Calculated properties

[LDA] L12 Pd3Pt: volume = 14.3 Å³/atom
[PBE] Fe4Co, (100)-oriented film, thickness ≈ 11 Å, indexed as {211} in the underlying cubic cell, Ru substituted for the outermost Fe: net magnetic moment = 1.89 μB/atom
[PBE] Mg4SnPbO8 (space group #216): formation energy = -2.10 eV/atom
[PBE] Ta3Ge5Si(001) surface (space group #5), 20.3 Å thin film: work function = 4.43 eV